According to DFT-HSE06, α-CdP2 has a formation energy of -0.2 eV/atom.
At the DFT-r2SCAN level, Ga2TaHf3 (Fmm2, no. 42) shows a formation energy of -0.4 eV/atom.
At the DFT-r2SCAN level, CuMn2B2 (P4/mbm, no. 127) shows a formation energy of -0.2 eV/atom.
According to DFT-r2SCAN, L12 Rh3Hf has a formation energy of -0.8 eV/atom.
At the DFT-r2SCAN level, Sc3TiN4 (Pm-3m) shows a formation energy of -2.1 eV/atom.
At the r²SCAN+rVV10 level, In2CdGeN4 (I-42m, no. 121) shows a formation energy of -0.1 eV/atom.
At the DFT-HSE06 level, ZnMnTi2O6 (R3) shows a formation energy of -2.6 eV/atom.
According to DFT-r2SCAN, K3YF6 (P21/c) has a formation energy of -3.6 eV/atom.
According to DFT-HSE06, orthorhombic Sr2Ge (Pnma, no. 62) has a formation energy of -0.6 eV/atom.
According to DFT-r2SCAN, CdBe2Se3 (Cc) has a formation energy of -0.8 eV/atom.
At the r²SCAN+rVV10 level, Zn3Te2Se (Cc, no. 9) shows a formation energy of -0.6 eV/atom.
According to DFT-r2SCAN, Zr3Ca2O8 (C2/m, no. 12) has a formation energy of -3.6 eV/atom.